formula, symmetry, system, method, volume [Å³/atom]
cubic Li5BiO, No. 216, -, r²SCAN+D4, 17
BaSr2O3, P-3m1, -1% uniaxial strain along [0001], RPBE, 20